Task: estimate the DFT-PBE result for As2Ga3Sb in I-4m2, #119.
Answer: unit-cell edge length a 4.181 Å and lattice parameter c 17.84 Å

Task: estimate the HSE06@PBE result for Cl6CsPtRb in F-43m, #216.
Answer: calculated VBM–CBM gap 3.38 eV

Q: What does PET-MAD-S 1.6 (machine-learned potential) give for AlNbRu2 in P4/mmm, #123?
A: The bulk modulus is 207 GPa.

Q: What does DFT-PBEsol give for a neutral aluminum vacancy (next to 6 Al, 2 Co, 2 Rh and 4 Ru) in Al3CoRhRu in Amm2, #38 (24-atom host supercell)?
A: The D(E) averaged from about 0.4 eV below to about 0.4 eV above E_F is 0.602 states/eV per atom.

Task: estimate the DFT-r2SCAN result for a (001)-oriented surface of NaO2Sb in C2/c, #15 (8.7 Å thick layer).
Answer: avg. NN distance r_NN 2.042 Å, height difference between the highest and lowest nuclei in the film 6.561 Å and shortest interatomic distance 1.902 Å

Task: estimate the DFT-PBE result for a (110)-oriented surface of Heusler GeLiPd2 in Fm-3m, #225 (6.4 Å thick layer) (remark: doubtful: it includes the strain energy of another functional's geometry).
Answer: surface energy σ 0.95 J m⁻²

Task: estimate the DFT-PBEsol result for the (010) surface of Ta2AsP in Imm2 (5.1 Å film).
Answer: E_vac − E_F 4.60 eV

Measurements on Mn (A12, I-43m) find a transverse speed of sound of 3280 m/s. Measurements on Mn (I-43m) find a Debye temperature of 410 K (low-temperature value). Measurements on Mn (cubic) find a Poisson's ratio of 0.24. Measurements on Mn (α, I-43m) find a longitudinal speed of sound of 5560 m/s (293 K).
Q: What does DFT-PBEsol give for Mn in Fm-3m, #225?
A: The Poisson's ratio (Hill) is 0.304, the polycrystalline longitudinal elastic wave velocity v_l is 7.514 km/s, the transverse elastic wave velocity in the polycrystal is 3.986 km/s and the Debye temperature from elastic wave velocities is 608.5 K.

Q: What does r2SCAN+D3(BJ) give for ordered PtSe0.25S1.75 in P3m1, #156?
A: The volume is 18.8 Å³/atom.

Task: estimate the MACE-MPA-0+D3(BJ) (machine-learned potential) result for Cd2HgS6Zn3 in Pm, #6.
Answer: formation enthalpy -0.68 eV atom⁻¹

Task: estimate the PBE+U result for a (001)-oriented surface of rutile O2V in P42/mnm, #136 (7.0 Å thick layer).
Answer: largest on-site spin moment 1.273 μ_B

Task: estimate the PET-OMAD-S+D3(BJ) (machine-learned potential) result for a (0001)-oriented surface of Rh2S3 in R-3c, #167 (10.6 Å thick layer).
Answer: surface energy σ 1.82 J m⁻²

In the lab, AgGaS2 (I-42d) shows a band gap of 2.7 eV.
Task: estimate the HSE06@PBE result for chalcopyrite AgGaS2 in I-42d, #122.
Answer: calculated VBM–CBM gap 1.93 eV

Task: estimate the DFT-PBEsol result for a neutral barium vacancy in As3Ba4 in I-43d, #220 (28-atom host supercell).
Answer: D(E) averaged from about 0.4 eV below to about 0.4 eV above E_F 0.839 states/eV per atom

Task: estimate the SevenNet-0 (machine-learned potential) result for GeMoSi3W in Amm2, #38.
Answer: volume 14.1 Å³/atom

Q: What does DFT-r2SCAN give for a neutral N interstitial in Pt8Ge3Si5 in Pm (32-atom cell)?
A: The displacement d_max of the most displaced host atom is 0.360 Å.